Within r2SCAN+rVV10, a gain peak (mostly the O-H stretch of OH bonded to Al) in the infrared difference spectrum (after less before, reacting groups only, field normal to the surface, 20 cm-1 line width) of the step O-H* + HfCl4 → O-HfCl3* + HCl on surface-hydroxylated α-Al2O3(1-102) with both non-bridging (4.1 nm⁻²) and bridging (4.1 nm⁻²) OH (simulation cell of 1.2 nm²) (remark: not checked against measurements; the product may have lower forms) is found to have a ΔIIR gained per cell (equal-height single line) of 7.1 km/mol.

Within PBEsol ΔSCF on HSE06 geometries, an added N atom (bonded to 4 Si at 1.76 to 1.96 Å; 2.3 Å into the 4H-SiC from the interface) at N on C's site with added H (charge +2; 0.5 Å into the 4H-SiC from the interface) in a stack of heterostructure of SiO2 on 4H-SiC with (11-20) substrate orientation (remark: atoms' shifts narrowly missed their lab check; one small model of the interface) is found to have a N 1s XPS peak position in binding energy (4H-SiC VBM at zero, calibrated to one measured peak) of 399.15 eV.

O interstitial near the amorphous ZrO2/amorphous Al2O3 interface (in a-ZrO2, 4.4 Å from interface 2, nearest neighbours 2 O + 1 Zr (q = +2) and 3 Zr (q = -2)) was studied in DFT-r2SCAN (remark: one site in one model; a metastable level in HSE06; the glass itself may hold the carrier; includes a wider rearrangement of the stack; the defect moves or rebonds away from this site; its depth differs with its charge; the same calculation in HSE06 missed its lab check), where its thermodynamic transition level ε(-1/-2) relative to the valence band maximum of amorphous ZrO2 equals 0.97 eV.

Within DFT-r2SCAN, polar orthorhombic (Pca21) ZrO2 with Lu on 6.25% of the cation sites and compensating vacancies on 1.56% of the O sites ((001) film at 0% biaxial strain, one quasi-random Zr30Lu2O63 cell, uniform polarization reversal with oxygen crossing the cation planes, through Pbcm) (remark: not checked against measurements) is found to have a transition-state energy for polarization switching, relative to the initial polar state of 150.8 meV per formula unit, an energy of the polarization-reversed state with respect to the starting state, for a fixed dopant arrangement of 2.0 meV per formula unit and a half the switched polarization along c of 67.5 μC/cm².

the aqueous cleavage of the Si-C bond of Si(OH)3-CH2SiH3 (a cluster model of SiC or SiCO) by water (6 further explicit waters, in pure water, a second alternative to the lowest path found, direct path with no adduct) was studied in ωB97M-V/C-PCM//B3LYP-D4 (remark: this method missed its lab check), where its free energy of activation ΔG_act (25 °C, max. rise from reactants or any prior minimum) equals 202.5 kJ mol⁻¹.

An N atom (bonded to 2 C and Hf; N-C 1.45 to 1.46 Å, N-Hf 2.06 Å) of intact adsorbed Hf(NEt2)4 on (2×2)-O/Ru(0001) (0.25 ML, hcp hollow) (coverage = 0.57/nm2) was studied in r2SCAN on r2SCAN+rVV10 geometries (remark: a charge-transfer final state, so the main line may lie higher), where its N Bader charge (core-hole state, incl. hole charge) equals -1.20 e and its Bader electrons gained by the adsorbate upon core-hole creation (overestimates the charge transfer) equals 0.57.

Within optB88-vdW//rev-vdW-DF2, CH2C(C)CH2* on Al-terminated D0₂₃ (tI16) ZrAl3(110) (remark: the same calculation in rev-vdW-DF2 missed its lab check) is found to have a formation energy relative to CH4(g) and H2(g) of 3.94 eV.

Within LAK on r2SCAN geometries, an O atom (bonded to 3 Ga; 2.75 Å from the defect) at interstitial H (charge +1; as a hydroxyl; nearest metals Ga at 2.4 Å, Ga at 2.4 Å, Ga at 2.5 Å, Ga at 2.5 Å and Ga at 2.6 Å) in amorphous Ga2O3 (remark: such values missed their lab check; a learned potential made the glass) is found to have a ¹⁷O quadrupole coupling C_Q (eQV_zz/h) of 5.14 MHz.

AlSb:Ge (F-43m, N_Ge = 2.7×10²⁰ cm⁻³, 1.56% of Al sites) (without spin-orbit coupling, r2SCAN+rVV10 cell size and shape kept as before doping, periodically spaced neutral dopants) was studied in LAK on r2SCAN geometries (remark: not checked against measurements), where its calculated shift in bandgap energy from the undoped to the doped crystal (host-like band edges) equals 0.020 eV.

Within PBEsol ΔSCF on r2SCAN+rVV10 geometries, a Se atom (bonded to 2 H, and to 2 Mo of the surface) of intact adsorbed H2Se on clean (110) surface of molybdenum (coverage = 0.89/nm2) (remark: its lab check passed, but had no case like this; its calibration, in a metal, may not carry over; at best metastable, as a reacted form is lower) is found to have a Se 3d5/2 BE (vs. EF, one-point calibration to experiment) of 55.92 eV.

Within DFT-r2SCAN, Si diffusion along the coincidence interface of Rh(111) with N-terminated WC-type TaN(0001) (matched at 16:13 surface cells, rotated by 13.9°, TaN strained by 1.5% and 1.5%) (remark: this method missed its lab check; an idealized interface) is found to have an activation enthalpy of diffusion in the [-101] direction, including any defect formation enthalpy of 1.89 eV, an activation enthalpy of diffusion in the [1-21] direction, including any defect formation enthalpy of 1.89 eV, an activation energy in the easiest direction minus the bulk value of -0.96 eV and an Ea,gb(min) − Ea,bulk + ΔE_seg of -1.24 eV.

the reaction H2* → 2 H* on Si-terminated MnP-type RhSi(011) (axes b < a < c) precovered with 12.6 Si per nm² (A = 1.58 nm²) was studied in harmonic transition-state theory on RPBE//rev-vdW-DF2 (remark: the search may have missed a lower arrangement of the layer), where its log10(k1/s⁻¹), forward step, T = 200 °C equals 2.5, its log10(k1/s⁻¹), forward step, T = 300 °C equals 3.6, its log10(k1/s⁻¹), forward step, T = 400 °C equals 4.4, its log10 of the reverse rate coefficient in s⁻¹ per surface site at 300 °C, for unit coverages of the reacting species equals 2.3 and its log10 of the reaction probability per incident gas molecule at 300 °C equals -8.1.

Within DFT-r2SCAN, the P_Si-Vac_Si complex in 4H-SiC (h and k Si sites, moment 2 μB for q = +1 and 3 μB for q = 0, metastable structure for q = +1) (remark: the same atoms are lower as another defect; may be a broken-symmetry spin state; the spin is unsure; such values missed their lab check) is found to have a spectral width of the emission at T = 0 K (e⁻ capture, initial q = +1) of 0.32 eV.

Within ωB97M-V/SMD//B3LYP-D4, the aqueous cleavage of the Si-B bond of SiH2(OH)-BH3⁻ (a cluster model of boron-doped silicon) by HF2⁻ with NH4⁺ (1 M pre-complexed etchant, +3 explicit H2O, direct reaction, no adduct formed) (remark: this method missed its lab check; no saddle was found, so a constrained structure stands in for it) is found to have a ΔG of TS2 relative to the separated reactants (Si–F formation and Si–B cleavage, 25 °C) of 50.2 kJ mol⁻¹.

Within rev-vdW-DF2, Ti(CH3)Cl3 adsorbed on Si-terminated C54-TiSi2(111) precovered with 3.7 N(CH3)2 per nm² (1.36 nm² cell) (remark: a rough estimate, and no saddle) is found to have a molecular penetration barrier of the covering layer, gas-phase reference of 0.24 eV.

The reaction B-N + H2S → B-SH + H-N of one molecule with one B-N bond in a-BN (sp²) (representative scissile bond of 1.51 Å, attacked B center 3-fold coordinated by N, departing N 3-fold by B, angled 102° and 125° from that bond) was studied in r2SCAN on r2SCAN+rVV10 geometries (remark: not checked against measurements; the glass is a bond-switching model), where its reactant complex energy with respect to the isolated molecule and the empty glass equals 0.28 eV.

Within DFT-HSE06, the Si_Zr-Vac_O complex in monoclinic ZrO2 (charge -1, spin 1/2, on the O site with 3 Zr at a mean 2.09 Å, about C1 symmetry, nucleus: O with 3 Zr at 2.06 to 2.15 Å, 2.95 Å from the atom with the most spin) is found to have an isotropic hyperfine parameter a for ¹⁷O of -12.4 MHz, an anisotropic ¹⁷O hyperfine coupling constant b (A∥ = a + 2b) of -1.14 MHz, a ¹⁷O quadrupolar coupling constant CQ of -0.87 MHz, a quadrupolar asymmetry parameter ηQ of 0.52, a Voronoi atomic spin population ρ of 0.020 electrons and a s-projected spin magnetization within the atom's PAW sphere of 0.001 electrons.

The reaction Mg-O + H2 → Mg-H + H-O of one molecule with one Mg-O bond in a-MgSiO3 (reaction at one typical 2.21 Å bond, where the attacked Mg has 5 O ligands and the departing O binds 2 Si and 1 Mg at 90° and 120° to that bond) was studied in r2SCAN+rVV10 (remark: not checked against measurements; a learned potential made the glass; other bonds change too; the search is unsure in glasses with a metal), where its reactant complex energy with respect to the isolated molecule and the empty glass equals -0.06 eV.

SiBr on Si-terminated Mo3Si(110) with 17.7 preadsorbed Si atoms per nm² (A = 1.35 nm²) was studied in rev-vdW-DF2 (remark: the surface itself rearranges; the search may have missed a lower arrangement of the layer), where its shortest adsorbate-surface Si-Si bond length equals 2.40 Å and its Si–Br bond distance in the adsorbate equals 2.27 Å.

InAlP2 (P-4m2) with Cd on 6.25% of the Al sites (6.8×10²⁰ cm⁻³) (ordered alloy, periodic array of neutral dopants, at the undoped r2SCAN lattice, no spin-orbit coupling) was studied in DFT-r2SCAN (remark: the same calculation in HSE06 missed its lab check), where its calculated shift in bandgap energy from the undoped to the doped crystal (host-like band edges) equals -0.011 eV.

Within r2SCAN+rVV10 + harmonic transition-state theory on rescaled r2SCAN geometries and vibrations, C migration by the interstitial mechanism in MoP in P-6m2 (in the slowest direction, along [001]) (remark: not checked against measurements; most of the impurity would be trapped at vacancies, so a measured diffusivity would be lower) is found to have a log10 diffusivity (m²/s, T = 100 °C) of -30.7, a log10 diffusivity (m²/s, T = 400 °C) of -19.6, a log10 diffusivity (m²/s, T = 800 °C) of -14.4, an apparent activation energy of the diffusion coefficient at 400 °C of 1.84 eV and a log10 D0 (D0 in m²/s, T = 400 °C) of -5.8.

a shorted thin-film capacitor of wurtzite-structured Al0.67Sc0.33N(0001) with Ti-terminated TiN(111) as top and bottom electrodes (8 cation planes thick, ordered alloy with zigzag chains of the rarer cation, rock-salt TiN strained to fit the film, abrupt single-domain model, with Ru in place of the metal of the electrode's first plane at its top interface, polarized toward the top interface, planes counted from the interface that the polarization points away from) was studied in r2SCAN+rVV10 (remark: not checked against measurements; the electrode is strained by up to 5.6%), where its LDOS at EF (cation plane 7) equals 0.0054 per eV per cation and its LDOS at EF (cation plane 8) equals 0.0095 per eV per cation.

Within DFT-HSE06, N on O's site next to interstitial Cu in monoclinic HfO2 in P21/c (charge -1, spin 1/2, on the O site with 4 Hf at a mean 2.20 Å, about C1 symmetry, nucleus: Hf with 7 O at 2.09 to 2.24 Å and 1 Cu at 2.72 Å, 2.72 Å from the atom with the most spin) (remark: this charge is never the stable one) is found to have a Voronoi atomic spin population ρ of 0.107 electrons, a s-projected spin magnetization within the atom's PAW sphere of 0.001 electrons, a l = 1 component of the spin population in the atom's PAW sphere of 0.002 electrons and a d-orbital spin population in the atom's PAW sphere of 0.092 electrons.

An O atom (neighbours Ga at 1.85 Å (which has 4 O), Ga at 1.88 Å (4 O), Ga at 1.89 Å (4 O)) in amorphous InGaZnO4 (cooled at 3 K/ps) (defect-free, quenched sample 5, 1 eV broadening, energy scale calibrated to ZnO's measured peak) was studied in LAK with a full core hole on r2SCAN geometries (remark: such values missed their lab check; a learned potential made the glass), where its O K-edge onset energy (σ = 0.25 Mb) equals 533.08 eV, its absorption-weighted mean photon energy ⟨E⟩ at the O K edge from 528 to 548 eV equals 538.83 eV, its photon energy of the 1st of 2 absorption maxima at the oxygen K edge equals 534.8 eV and its O K-edge XAS peak position (peak 2 of 2) equals 538.1 eV.